Computed values

| Formula | Space group | System | Theory | Remark | Magnetic moment [μB per atom] | observed |
|---|---|---|---|---|---|---|
| orthorhombic MoCo₂ | Immm | - | AM05 | - | 0.30 | - |
| tetragonal NiAu | P4/nmm | - | AM05 | - | 0.23 | - |
| NaNiO2 | P21/c | +4.5% shear strain between [100] and [010] | GAM | - | 0.25 | - |
| tetragonal CsLiMnTe₂ | I-4m2 | +1.6% (001) biaxial strain | MS-B86bl | not the ground state | 1.00 | - |
| Co2Si | Fm-3m | - | GGA-PBEsol | - | 0.17 | - |
| tetragonal VAu | P4/nmm | external pressure of 16 GPa | r2SCAN-L | - | 0.38 | - |
| rhombohedral VGaO₃ | R-3 | - | HSE06 | - | 0.40 | - |
| tetragonal PdNi₂Al | P4/mmm | external pressure of 7.5 GPa | revTPSS | - | 0.18 | - |
| FeCuO | P4/nmm | - | PBEsol+SOC | not the ground state | 1.02 | - |
| trigonal Ba₂TiMnSe₆ | P-3m1 | (0001) biaxial strain, ε_∥ = +2.25%, ε_⊥ = 0 | HSE06 | not the ground state | 0.30 | - |
| Fe2Co4NiPtB4 | Amm2 | - | rMS-RPBEl | - | 0.91 | - |
| monoclinic SrGdO₄ | Cm | keeping the SrLaO₄ lattice | GGA-PBEsol | doubtful: the cells may be in different spin or electronic states, so their differences needn't come from the stated change | 1.00 | - |
| full-Heusler Co₂FeAl | - | -2% (001) biaxial strain | r2SCAN+rVV10 | - | 1.25 | unstrained Co2FeAl (Fm-3m): saturation moment per atom 1.38 μB |
| trigonal Ba₂CoZnO₂Se₂ | P3m1 | keeping the Sr₂CoZnO₂Se₂ lattice | GGA-PBEsol | - | 0.36 | - |
| Fe3Se | Cmcm | - | r2SCAN+rVV10 | - | 2.16 | - |
| hexagonal FePb | P6/mmm | - | r2SCAN+SOC | - | 1.35 | - |
| orthorhombic CeCuAl₃ | Fmm2 | - | MS-PBEl | - | 0.17 | - |
| trigonal SrRuNiO₆ | P312 | - | HSE06 | - | 0.22 | - |
| monoclinic Ba₃RhO₆ | C2/m | - | optB86b-vdW | not the ground state | 0.30 | - |
| cubic EuMgZnAl | F-43m | external pressure of 1.5 GPa | LDA+U | - | 1.77 | - |
| tetragonal GdSnC | P4/nmm | keeping the GdSnO lattice | HSE06 | - | 2.33 | - |
| trigonal SrMn₂Sb₂ | P-3m1 | +1% (0001) biaxial strain | r²SCAN | not the ground state; doubtful: it relaxed to a cell whose proportions differ from the given one's by over 8% | 1.98 | - |
| tetragonal PtMn | P4/mmm | - | LDA (VWN) | - | 0.00 | - |
| alpha-AuO₂F₆ | - | - | HSE06+D3(BJ) | - | 0.11 | - |